r²SCAN ΔSCF on r²SCAN+rVV10 geometries gives a C atom (bonded to 2 H, O and C) of intact adsorbed EtOH on bare Cu2O(111) (coverage 0.81 per nm²) (remark: not checked against measurements; another termination may be more stable; the surface is metastable, as it has a lower form; includes a rearrangement of the slab) an initial-state part of the C 1s shift (relative to C bonded to 2 H, O and C in gaseous EtOH) of 1.58 eV.

DFT (r2SCAN) gives an In atom (bonded to 6 O; 3.41 Å from the defect) at an O vacancy holding one H (charge -1; as H on metal; the missing O was bonded to 2 In and 1 Ga; nearest metals Ga at 1.5 Å, In at 2.0 Å, In at 2.6 Å, In at 3.2 Å and Ga at 3.2 Å) in amorphous indium gallium oxide with an atomic In:Ga ratio of 2:1 (remark: such values missed their lab check, which had only other elements; a learned potential made the glass; it may ionize in a larger cell; metals trap two of the electrons, and in HSE06 such forms are almost never as stable as charge +1; the sign means little, as η is near 1) a ¹¹⁵In quadrupolar coupling constant C_Q of -187 MHz and an EFG asymmetry parameter η of 0.90.

LAK with a full core hole on r²SCAN geometries gives an O atom (neighbours Ga at 1.88 Å (which has 4 O), Ga at 2.09 Å (5 O), In at 2.15 Å (5 O)) in amorphous In-Ga-Zn oxide (In:Ga:Zn = 3:1:1) (defect-free, quenched sample 6, 1 eV broadening, energy scale calibrated to ZnO's measured peak) (remark: not checked against measurements; a learned potential made the glass) an oxygen K-edge photoabsorption cross section at peak 1 of 3 of 1.16 Mb, an O K-edge XANES peak height (absolute cross section, 2nd of 3 peaks) of 0.80 Mb and an oxygen K-edge X-ray absorption cross section at peak 3 of 3 of 0.42 Mb.

PBEsol at r²SCAN's lattice predicts that a vanadium atom occupying a silicon lattice site paired with a native carbon interstitial in 4H-silicon carbide (4H polytype, charge +2, Cs symmetry) (remark: further local modes may be missing) has an average C–C bond length over 2 bonds to the defect C of 1.452 angstrom.

DFT (r2SCAN) gives an O atom (bonded to 2 Ga and 1 Zn; 2.82 Å from the defect) at an O vacancy holding one H (charge +1; as H on metal; the missing O was bonded to 2 Ga and 1 Zn; nearest metals Ga at 2.0 Å, Ga at 2.0 Å, Zn at 2.6 Å, Ga at 3.1 Å and Ga at 3.3 Å) in amorphous gallium zinc oxide with an atomic Ga:Zn ratio of 5:1 (remark: such values missed their lab check; a learned potential made the glass) a ¹⁷O quadrupolar coupling constant C_Q of 5.51 MHz and an EFG asymmetry parameter η of 0.17.

r²SCAN molecular dynamics predicts that one impact of a neutral 50 eV Ar atom on reconstructed, unterminated β-Si$_3$N$_4$(0001) slab (incident along the normal, aimed at a point 0.1 Å from the highest atom, which is N, on a line that passes 0.10 Å from N at the top and 1.47 Å from Si 0.6 Å below the top, slab at 0 K) (remark: not checked against measurements; the slab is thin for this impact; one trajectory, not a mean) has a reflected Ar kinetic energy of 3.82 eV, a reflected Ar energy as a percentage of its incident energy of 7.6 %, an outgoing angle of the reflected argon atom with respect to the surface normal of 16 deg and a deflection angle of the reflected Ar from its incoming direction of 164 deg.

ωB97M-V//ωB97X-D3(BJ) gives the exit-channel complex of the gas-phase W(CH$_3$)F$_5$ + Al(CH$_3$)$_3$ → W(CH$_3$)$_2$F$_4$ + Al(CH$_3$)$_2$F ligand exchange (singlet) (remark: not checked against measurements) an enthalpy change from the free reactants at 298 K of -201.4 kJ mol⁻¹.

ωB97X-D3(BJ) predicts that gaseous SiCl3(hmds) (name: (bis(trimethylsilyl)amino)trichlorosilane) has a centre-to-ligand Si–Cl distance of 2.040 angstrom, a centre-to-ligand Si–N distance of 1.682 angstrom, a smallest Cl-Si-Cl angle (at the central atom) of 105 degrees, a largest Cl-Si-Cl angle (at the central atom) of 107 degrees, a smallest Cl-Si-N angle (at the central atom) of 112 degrees and a largest Cl-Si-N angle (at the central atom) of 114 degrees.

transition-state theory on r²SCAN+rVV10 with PBEsol's prefactor gives a single Sb adatom at an A step (with a square microfacet) of Rh(111) (remark: this method missed its lab check on barriers; the slab's magnetism may be an artefact) a per-path rate constant for adatom hopping on the terrace at 25 °C of 2.1e+08 s⁻¹, a per-path rate constant for adatom hopping on the terrace at 100 °C of 1.3e+09 s⁻¹, a per-path rate constant for adatom hopping on the terrace at 250 °C of 1.1e+10 s⁻¹ and a per-path rate constant for adatom hopping on the terrace at 400 °C of 3.4e+10 s⁻¹.

TASK on r²SCAN geometries gives rutile GeO$_2$ (P42/mnm) with Ce/(Ce+Ge) = 2.08% (7.5×10²⁰ cm⁻³) (periodic array of neutral dopants, at the undoped r2SCAN lattice, site symmetry mmm, no spin-orbit coupling) (remark: not checked against measurements; another form is close in energy, and other methods may prefer it) an electron–dopant scattering potential (rms matrix element × cell volume) for states 0.62 Å⁻¹ apart and 1.07 eV from the band edge of 26 eV Å³.

transition-state theory on ωB97M-V//PBE0-D3(BJ) predicts that the gas-phase reaction TaMe5 + NH3 → TaMe4(NH2) + CH4 (remark: not checked against measurements; the barrier from the reactants' complex may be much higher) has a lg(k′/s⁻¹) at 200 °C and 100 Pa coreactant partial pressure, pseudo-first-order of -2.7, a lg(k′/s⁻¹) at 300 °C and 100 Pa coreactant partial pressure, pseudo-first-order of -1.9 and a lg(k′/s⁻¹) at 400 °C and 100 Pa coreactant partial pressure, pseudo-first-order of -1.3.

HISS gives amorphous indium gallium zinc oxide (In:Ga:Zn = 2:1:2 in atomic ratio) with interstitial oxygen (at a site where it rests at charge 0 as a peroxide ion, with O bonded to Zn at 2.10 Å, In at 2.20 Å, In at 2.23 Å, and O bonded to In at 2.30 Å, In at 2.41 Å, In at 2.44 Å) (remark: a learned potential made the glass; not checked against measurements, and a related check on crystals missed; a single hole may be bound too weakly; one site in one model) a (0/−) acceptor level below the conduction band of 0.60 eV, a (−/2−) double acceptor level below the conduction band of 2.09 eV, a (0/−) acceptor level above the valence band of 2.69 eV and a (−/2−) double acceptor level above the valence band of 1.21 eV.

PBEsol ΔSCF on r²SCAN+rVV10 geometries predicts that a Si atom (in SiH2; bonded to 2 H, and to F and Si of the surface) of reacted Si2H6 (split into H4Si (with no bond to the surface) and FH2Si (with F from the slab, on Si)) on F/Si(100)-(2×1) (1 ML, one F per dimer atom) (coverage 0.85 per nm²) (remark: its lab check passed, but had no case like this; other products may be lower) has a Si 2p3/2 binding energy (referenced to the vacuum level of the adsorbate-free surface, calibrated to one measured line) of 107.05 eV and a ΔBE(Si 2p3/2) vs. the substrate peak of 1.41 eV.

rev-vdW-DF2//r²SCAN+rVV10 gives the removal of one surface atom as IrO2(g) on initially clean Ir(100) after adsorption of 6.8 O atoms per nm² (1.18 nm² cell) (remark: not checked against measurements; an upper bound) a removal energy at the easiest site found, with any ligands taken from the surface of 6.37 eV.

RPBE-D3//r²SCAN+rVV10 predicts that pyridine adsorbed on bare zinc-blende ZnS(110) (coverage 0.82 per nm², intact) (remark: the same calculation in r2SCAN+rVV10 missed its lab check) has an energy of adsorption, negative when adsorption is favorable of -1.10 eV.

ωB97M-V/C-PCM//B3LYP-D4 predicts that the rupture of the Ge–O linkage of Ge(OH)$_3$-OH by HF acting together with H$_3$O⁺ in water (3 further explicit waters, etchant at 1 mol/L, its parts already together, an alternative to the lowest path found, associative path) (remark: this method missed its lab check) has a Gibbs free energy of activation ΔG‡ at 25 °C for the greatest climb from the reactants or any previously reached minimum of 37.1 kJ mol⁻¹.

B3LYP-D4/C-PCM gives the oxidation of the Si–H bond in SiH(OH)$_2$-H by peracetic acid in aqueous solution (3 further explicit waters, etchant at 1 mol/L, multistep oxidation) (remark: this method missed its lab check) a ΔG at 25 °C from the lower to the upper of the two points defining the ωB97M-V barrier of 77.4 kJ mol⁻¹.

hybrid DFT (HSE06) gives a carbon atom occupying an oxygen lattice site paired with a fluorine atom occupying an oxygen lattice site in sapphire (aluminum oxide) (charge +1, spin 1, about C1 symmetry) (remark: the ground state is unsure) a total spin-up minus spin-down population of the Al atoms of 0.21 electrons, a total spin-up minus spin-down population of the C atoms of 1.42 electrons, a total spin-up minus spin-down population of the F atoms of 0.00 electrons and a total spin-up minus spin-down population of the O atoms of 0.37 electrons.

HISS predicts that interstitial H near the interface of SiO2 on relaxed Si0.25Ge0.75(001) (1.5 Å into the amorphous SiO2 from interface 2, bonded to 1 O at charge +1, bonded to 1 Si at charge -1, Fermi level at the VBM of Si0.25Ge0.75, against H2 molecules) (remark: one site in one model; its depth differs with its charge; not checked against measurements) has an E^f (q = -1) of 2.26 eV.

DFT (LDA) predicts that Er-doped tetragonal (P42/nmc) Hf$_{0.5}$Zr$_{0.5}$O$_2$ with Er on 6.25% of cation sites and compensating vacancies on 1.56% of O sites (clamped to the polar phase's (111) plane at 0% biaxial strain, in its own lowest orientation, one quasi-random Hf15Zr15Er2O63 cell) (remark: the same calculation in r2SCAN+rVV10 missed its lab check) has an energy difference from the polar Pca2_1 film, E − E$_{film}$(Pca2_1) of 6.2 meV per formula unit.

hybrid DFT (HSE06) predicts that a Si dangling bond (backed by two Si and one Ge) with added SH near the interface of SiO2 on Si0.5Ge0.5(001) strained to Si (0.8 Å into the Si0.5Ge0.5 from interface 2) (remark: one site in one model; shallow levels aren't counted; a lower structure may be missing; its depth differs with its charge) has a stable charge state q for E$_F$ anywhere in the Si$_{0.5}$Ge$_{0.5}$ band gap of 0.00 e.

DFT (PBEsol) gives the band of the rock of NH2 bonded to Hf (the lower in wavenumber of 2 such; 2 modes per cell) at the reacting site before the step N-H* + N-Hf(NH2)3* → (N)2Hf(NH2)2* + NH3 (earlier: HfCl4 binds at N-H and loses Cl as HCl, then NH3 replaces the grafted group's Cl with NH2, releasing HCl (three times)) on saturated AlN(10$\bar{1}$0) with one Al–NH$_2$ bond per topmost Al and one N–H bond per topmost N (0.9 nm² cell) (remark: another conformer than in r2SCAN+rVV10; less sure, as it couples to atoms that were held) an intensity-weighted band centre (harmonic) of 463 cm⁻¹.

DFT (r2SCAN) gives beryllium diffusing by the vacancy mechanism in niobium monocarbide [Fm$\bar{3}$m] (on Nb's site, paired with a vacancy of Nb) a Bader charge on Be in the most stable configuration of 1.70 e, a local magnetic moment on Be in the most stable configuration of 0 μ_B, a ground-state relaxation volume of -5.5 Å³ and a shortest Be-C distance in the lowest-energy state of 1.87 angstrom.

RPBE gives Sn segregated to the coincidence interface between W(001) and TiN(001) (one solute atom per 0.80 nm², matched at 8:9 surface cells, rotated by 45°, TiN strained by -0.2% and -0.2%) (remark: the same calculation in r2SCAN missed its lab check; an idealized interface, with no sites tried inside the TiN) a change in ideal work of separation per segregant atom, Rice-Wang thermodynamic model, segregant on the W fracture surface (negative if embrittling) of -2.28 eV.